Computed values

CoNiCu [P3m1] by EAM (force field) → V/N 11.3 Å3/atom
BaMgGe, (100)-oriented slab, ~12 Å thick, outermost Mg replaced by In by DFT (PBE) → calculated VBM–CBM gap 0.00 eV
tetragonal NaBH₄ [#137], (001)-oriented surface, film thickness 14.5 Å by DFT (LDA) (remark: doubtful: it includes the strain energy of another functional's geometry) → surface energy σ 0.31 J/m²
tetragonal KMgBi [#129] by DFT (r2SCAN) → formation energy per atom -0.62 eV/atom
monoclinic In₈Se₅S₃ [#8], two-dimensional structure, layer count 2 by PBE+D3(BJ) (remark: doubtful) → valence band maximum below the vacuum level 5.74 eV
rhombohedral In₄Al₄As₃PSb₄ [#160] by SevenNet-l3i5+D3(BJ) (machine-learned potential) → formation energy per atom -0.17 eV/atom
Pb2SSe [P4mm], (110) surface, 9.2 Å film by DFT (r2SCAN) → CBM depth below vacuum 3.49 eV
monoclinic Zr₃Ta₂C₅ [#12], Ti substitutional on Zr (site 2 of 2), 1 out of 9 by DFT (r2SCAN) → lattice parameter along the a axis 5.605 Å, b lattice parameter 3.237 Å, lattice parameter c 13.40 Å, average bond length at the dopant site (6 nearest neighbors) 2.273 Å, relative change in volume per atom -1.368 %